Simulation summary

Formula & System & Method & Remark & Result \\
\hline
bare Si₀.₅Ge₀.₅(001)-2×1 surface & reaction SiH3CH3(g) → SiH2CH3* + H* (dissociative adsorption) at the two atoms of one dimer (bare Si and bare Si), cell cross-section 2.46 nm² parallel to the surface & HSE06-D3(BJ)//r²SCAN+rVV10 & r2SCAN+rVV10 missed its lab check on barriers; one random arrangement of the alloy & E_a from the adsorbed state 0.28 eV; relative energy of the transition state (zero = separated reactants) -0.33 eV; reverse reaction barrier 2.00 eV; energetic span of the reaction path (largest rise from any state to a later one) 0.28 eV \\
hexagonal GeO₂ & Asᵢ, each chemical potential set to the energy per atom of the pure element & r²SCAN with HSE06 band edges & a lower state may be missing; not checked against measurements & formation energy (E_F = E_g/2) 2.23 eV; defect charge state q (E_F at midgap) 1 e \\
gaseous Ga(iBu) & name: isobutylgallium & ωB97M-V//ωB97X-D3(BJ) & not checked against measurements & adiabatic ionisation energy 7.18 eV \\
zinc blende Al0.75Sc0.25N with Gd on 2.08% of the cation sites & stress-free, one quasi-random Al35Sc12GdN48 cell & r²SCAN+rVV10 & - & effective coordination number of nitrogen 3.8; mean bond length of nitrogen atoms 1.940 Å \\
β-Si3N4(0001) with 6.0 OH and 6.0 NH per nm² & ordered monolayer of the silanetriol C10H7F17O3Si (O-H* + R-Si(OH)3 → O-Si(OH)2R* + H2O, R = 1H,1H,2H,2H-perfluorodecyl), 2 molecules per nm², 1 per cell & rev-vdW-DF2 & this kind of calculation missed its lab check; such changes were mostly too negative; the silanes aren't cross-linked & vacuum level shift ΔE_vac on coating, excluding band bending -1.11 eV \\
a-InGaZnO₄ & O atom (bonded to 1 Ga and 2 Zn; 1.81 Å from the defect) at interstitial H (charge +1; as a hydroxyl; nearest metals Zn at 2.3 Å, Zn at 2.6 Å, Zn at 2.6 Å, Zn at 2.7 Å and Ga at 2.8 Å) & r2SCAN & such values missed their lab check; a learned potential made the glass; the sign means little, as η is near 1 & nuclear quadrupole coupling constant C_Q of ¹⁷O -5.08 MHz; EFG tensor asymmetry 0.96 \\
amorphous Ga2O3 & O atom (bonded to 4 Ga; 2.87 Å from the defect) at an O vacancy holding one H (charge +1; as H on metal; the missing O was bonded to 3 Ga; nearest metals Ga at 1.7 Å, Ga at 1.9 Å, Ga at 2.5 Å, Ga at 3.1 Å and Ga at 3.5 Å) & HSE06 on r²SCAN geometries & such values missed their lab check; a learned potential made the glass & nuclear quadrupole coupling constant C_Q of ¹⁷O -1.91 MHz \\
amorphous mixed oxide of indium, gallium and zinc in the atomic proportions 2:1:1 & O atom (bonded to 1 In, 1 Ga and 1 Zn; 3.93 Å from the defect) at an O vacancy (charge +2; the missing O was bonded to 1 In, 2 Ga and 1 Zn; nearest metals Ga at 2.1 Å, Ga at 2.2 Å, In at 2.7 Å, Ga at 3.0 Å and Zn at 3.1 Å) & r2SCAN & such values missed their lab check; a learned potential made the glass; includes a lasting rearrangement of the glass & nuclear quadrupole coupling constant C_Q of ¹⁷O 4.59 MHz; EFG tensor asymmetry 0.26 \\
amorphous HfO₂ surface bearing 6.7 OH groups per nm² & reaction O-H* + Hf(MeCp)2Me(OMe) → O-Hf(MeCp)2Me* + MeOH (Hf(MeCp)2Me(OMe) = methoxo(methyl)bis(methylcyclopentadienyl)hafnium) at a full inhibitor layer of acetylacetone (enol) (bound by Hacac + OH* → C5H7O2* + H2O; 3.3 per nm²), cell footprint 1.19 nm² & r²SCAN+rVV10 & not checked against measurements; a higher saddle may lie on the way; a lower path may exist; a spectator ligand has slipped on or left its metal; a surface atom is drawn up, over an unknown barrier; an unconfirmed saddle; one patch of a glass that a learned potential made & ΔE_TS (vs. separated reactants) 2.55 eV; activation barrier relative to the adsorbed state 3.30 eV; transition-state destabilization by the inhibitor (positive if raised), inhibited minus uninhibited surface at their respective best sites 3.26 eV \\
initially bare Al(110), after adsorbing 8.9 H per nm² & removal of one surface atom as AlH(g), 0.90 nm² cell & r²SCAN+rVV10 & not checked against measurements; a rebuilt layer, which a real surface needn't reach; an upper bound & E_rem, lowest value among the sites found, any ligands sourced from the surface 3.20 eV \\
otherwise H-covered Si(001)-2×1 & band of the antisymmetric deformation of SiH3 bonded to Si (mixed with the antisymmetric deformation of SiH3 bonded to Ge; 2 modes per cell) at the reacting site after the step Si2H6(g) → SiH3* + SiH3* (at the two atoms of one dimer (bare Si and bare Ge)), 2.4 nm² cell & PBEsol & not checked against measurements; the product may have lower forms & per-cell infrared absorption intensity for light polarized normal to the surface 1.1 km/mol \\
surface reaction CH₃* → CH₂* + H* on the Al-terminated γ-TiAl(110) surface & - & harmonic transition-state theory on rev-vdW-DF2 & this method missed its lab check on barriers & log10 k_f(200 °C) in s⁻¹ 3.2; log10 k_f(300 °C) in s⁻¹ 4.7; log10 k_f(400 °C) in s⁻¹ 5.7; log10 k_b (s⁻¹ per site, unit coverages) at 300 °C -0.7 \\
bromellite (BeO) & Cl_O, net charge +1 e & PBEsol & - & separation between the chlorine atom and each of its 3 nearest beryllium atoms 1.97 Å; Cl–Be bond-stretching force constant (3 nearest Be neighbours) 6.3 eV/Å²; 4th shortest Cl–Be interatomic distance 2.03 Å; bond-stretching force constant k between Cl and its 4th closest Be atom 3.9 eV/Å² \\
the gas-phase dissociation GeH2(NCMe)⁺ → GeH2 + MeCN⁺ & NCMe: acetonitrile & ωB97M-V//ωB97X-D3(BJ) & not checked against measurements & dissociation energy at 0 K 5.40 eV \\
wurtzite Al0.67Sc0.33N with Zn on 2.08% of the cation sites and Ti on 2.08% of the cation sites & stress-free, one quasi-random Al30Sc16TiZnN48 cell & HSE06 & the same calculation in r2SCAN+rVV10 missed its lab check & basal-plane high-frequency permittivity ε_∞,11, 3 ∥ c 4.83; extraordinary component of the high-frequency dielectric tensor, E ∥ c 5.09 \\
bare Mo(110) & H2 adsorbed, 1.12 nm² cell & RPBE//r²SCAN+rVV10 & not checked against measurements & adsorption energy for molecular (undissociated) adsorption, negative if favorable -0.20 eV \\